First-principles data

With PBEsol, we obtain for ZrTiZnGa (I-4m2, tetragonal) a DOS within ~0.2 eV of E_F of 0.789 states/eV per atom, a mean Fermi speed of 3.248 10⁵ m/s, a G_VRH of 50.74 GPa, a Young's modulus E in the Hill approximation of 133.5 GPa, a C11 of 179.1 GPa and a C12 of 76.32 GPa. Calculations on a palladium atom occupying a platinum lattice site (14-fold site) in Pt3Ni4Ge4 (P3m1, trigonal) (1 in 9) with PBEsol yield a DOS within ~0.4 eV of E_F of 0.487 states/eV per atom. With HSE06, we obtain for the (100) surface of LaAgOSe (P4/nmm) (10.2 Å film) an average nearest-neighbor distance of 2.483 Å, an extent of the slab's atomic coordinates along the surface normal of 8.383 Å and a shortest interatomic contact of 2.208 Å. Calculations on FeRh5Ga4 (P4/mmm, tetragonal) with PBEsol yield a magnetization M of 0.40 μ_B/atom. Calculations on a neutral zinc monovacancy (site 3 of 3) in Sr4AuZn3 (Pmm2, orthorhombic) (32-atom cell, from the pure elements) with PBEsol yield a formation enthalpy of 0.62 eV. With r²SCAN, we obtain for the (001) surface plane of Ir2Pt (Cmcm, orthorhombic) (9.6 Å film) a DOS within ~0.2 eV of E_F of 1.314 states/eV per atom. With r²SCAN, we obtain for a calcium atom occupying a barium lattice site in BaYMnS4 (P2_1/m, monoclinic) (1 in 4) a ΔE_sub of 0.89 eV. Calculations on the (100) surface plane of SrCeI4 (C2/c, monoclinic) (8.3 Å film) with LDA yield a DOS within ~0.2 eV of E_F of 2.049 states/eV per atom, a spin polarisation near the Fermi level of 94.43 % and a maximum spin magnetic moment on a single atom of 1.145 Bohr magnetons. With r2SCAN+SOC, we obtain for the (001) surface of NbPt8 (I4/mmm) (3.9 Å film) a work function φ of 5.51 eV. Calculations on a germanium atom occupying a silicon lattice site in CdZn3Si2O8 (Imm2, orthorhombic) (1 in 4) with r²SCAN yield a calculated largest energy gap near the Fermi level of 1.975 eV and a calculated energy separation between the highest filled and lowest empty states of 1.975 eV. With revTPSS, we obtain for the (10-10) surface plane of K2HfH6 (P-62m, hexagonal) (5.4 Å film) (remark: doubtful: it includes the strain energy of another functional's geometry) a specific surface energy of 0.42 J/m2. With HISS, we obtain for the (001) surface of FeCoNi (Pnma) (3.7 Å film) (remark: doubtful: it includes the strain energy of another functional's geometry) a specific surface energy of 1.33 J/m2.